Compound & Symmetry & Case & Functional & Remark & Result \\
\hline
hexagonal Ni6In2BiSb & P-6m2, No. 187 & - & PBEsol+DMFT & - & largest screened d-shell local moment in the paramagnetic phase 0.097 Bohr magnetons; largest instantaneous d-shell magnetic moment 0.988 Bohr magnetons \\
USn3 & P4/mmm & neutral U vacancy, 32-atom cell & mBEEF & doubtful & net spin magnetic moment per cell 3.047 Bohr magnetons \\
InSbSe & Cm & - & r2SCAN+D3(BJ) & - & a-axis length 15.98 Å; b 4.066 Å; lattice constant c 6.811 Å \\
Np & P4/nmm & (100) surface, 11.4 Å film & PBEsol & - & density of states N(E) averaged over approximately E_F ± 0.2 eV 2.804 states/eV per atom \\
YRuSn3 & I4mm & (100) surface, 9.3 Å film & HSE06 & - & theoretical band gap 0.00 eV \\
orthorhombic BiAlO3(001) slab & Pcca, No. 54 & 4.9 Å slab & HISS+SOC & - & theoretical band gap 3.58 eV \\
NbSiC2 & Pmn21 & (100) surface, 9.5 Å film & rev-vdW-DF2 & doubtful: it includes the strain energy of another functional's geometry & surface energy γ 2.10 J/m2 \\
CdCl2 & - & neutral Cd vacancy in a sheet, 36-atom cell & r²SCAN & - & net spin magnetic moment per cell 2 Bohr magnetons; highest spin moment of any atom 0.209 Bohr magnetons \\
orthorhombic Ga5NPAs3(100) slab & Imm2, No. 44 & 7.6 Å slab & r²SCAN & - & surface energy γ 0.67 J/m2 \\
rhombohedral CdAl4As4Se(11-20) slab & R3m, No. 160 & 8.1 Å slab & HSE06 & - & theoretical minimum direct energy gap 2.193 eV \\
tetragonal BaAu2Ga2 & P4/nmm, No. 129 & neutral Ga monovacancy (V_Ga) (5-fold site), 40-atom supercell & r²SCAN & - & mean outward displacement of first-shell atoms from the defect site -0.040 Å; largest displacement of a host atom 0.424 Å \\
tetragonal TiIrO4(110) slab & I41md, No. 109 & 9.3 Å slab & r²SCAN & - & electron affinity 6.58 eV \\
orthorhombic Ru3Ir & Pmmn, No. 59 & - & WC & - & density of states N(E) averaged over approximately E_F ± 0.2 eV 0.835 states/eV per atom \\
Ta2Ru & I4/mmm & (001) surface, 9.7 Å film & HISS+SOC & - & density of states N(E) averaged over approximately E_F ± 0.2 eV 0.774 states/eV per atom \\
Sr2CaSnTe4 & P2/m & neutral Sr vacancy (site 1 of 2), 32-atom cell & LDA & - & theoretical largest energy gap near the Fermi level 1.467 eV; theoretical electronic gap between occupied and empty levels 0.000 eV \\
tetragonal BeCdSnSiP4 & I-4, No. 82 & - & r²SCAN & - & ρ 3.926 g/cm3; nearest-neighbor distance averaged over all atoms 2.317 Å; a-axis length 5.468 Å; lattice constant c 11.10 Å; Sn–neighbour distance averaged over the 4 closest atoms 2.499 Å; Si–neighbour distance averaged over the 4 closest atoms 2.278 Å \\
tetragonal LiAgAlGaS4 & I-4, No. 82 & - & optB88-vdW & - & volume per atom 20.9 A^3/atom \\
orthorhombic Fe2PdAl2B2 & Cmmm, No. 65 & neutral Fe antisite on the Al site (Fe_Al), 35-atom supercell & HISS & - & density of states N(E) averaged over approximately E_F ± 0.4 eV 0.171 states/eV per atom; spin polarisation near the Fermi level -3.30 %; net spin magnetic moment per cell 23.62 Bohr magnetons; highest spin moment of any atom 3.288 Bohr magnetons \\
Hf3ZrO8 & C2/m & neutral O vacancy (site 1 of 3), 36-atom cell, from the pure elements & r²SCAN & doubtful: two programs disagree under PBEsol & ΔE_f 7.27 eV \\
tetragonal Y4HfN5(110) slab & I4/m, No. 87 & 5.3 Å slab & HSE12s & doubtful: it includes the strain energy of another functional's geometry & surface energy γ 1.88 J/m2 \\
Rh8Pt3 & C2/m & neutral Rh vacancy (site 2 of 4), 33-atom cell, Rh-rich & rSCAN & doubtful: it includes the strain energy of another functional's geometry & ΔE_f 1.27 eV \\
cubic NbO & Pm-3m, No. 221 & S atom occupying an O lattice site (S_O), substituted fraction x = 1/12 & OFR2 & doubtful: it includes the strain energy of another functional's geometry & substitution energy 4.14 eV \\
rhombohedral SrMg9Y2 & R-3m, No. 166 & neutral Y monovacancy (V_Y), 48-atom supercell & HSE06 & - & density of states N(E) averaged over approximately E_F ± 0.4 eV 0.635 states/eV per atom \\
HfAgCuIn & F-43m & (110) surface, 9.2 Å film & r²SCAN & - & nearest-neighbor distance averaged over all atoms 2.769 Å; slab thickness d between the centres of the outermost atoms 7.763 Å; separation of the closest pair of atoms 2.694 Å \\
In3GaN2As2 & Cmm2 & neutral As-on-N antisite, 32-atom cell & LDA & - & density of states N(E) averaged over approximately E_F ± 0.4 eV 0.150 states/eV per atom \\
rhombohedral Zr3TaWC5 & R3m, No. 160 & Hf atom occupying a Zr lattice site (Hf_Zr) (site 3 of 3), substituted fraction x = 1/12 & HSE06 & - & density of states N(E) averaged over approximately E_F ± 0.4 eV 0.166 states/eV per atom \\
monoclinic Hf2Zr2Nb3N7(100) slab & C2/m, No. 12 & 9.9 Å slab & HSE06 & - & work function φ 3.02 eV \\
cubic RbMgBO3 & P213, No. 198 & neutral Mg monovacancy (V_Mg), 24-atom simulation cell, with respect to the elemental phases & LDA & doubtful: it includes the strain energy of another functional's geometry & ΔE_f 8.93 eV \\
tetragonal Al2SSe2 & I41md, No. 109 & Sb atom occupying a S lattice site (Sb_S), substituted fraction x = 1/6 & r2SCAN+rVV10 & - & substitution energy 2.69 eV \\
SrAu2Ga & P63/mmc & (10-10) surface, 11.7 Å film & HSE06 & - & work function φ 3.31 eV \\
tetragonal InCr4CoSe8 & I-4m2, No. 119 & Br atom occupying a Se lattice site (Br_Se) (next to 3 Cr and 1 In), substituted fraction x = 1/16 & HSE06 & - & substitution energy 0.11 eV \\
cubic K3NaNb4O12 & Im-3m, No. 229 & - & AM05 & doubtful: it includes the strain energy of another functional's geometry & excess enthalpy over a mechanical mixture of Pm-3m KNbO3 and Pm-3m NaNbO3 0.942 meV/atom \\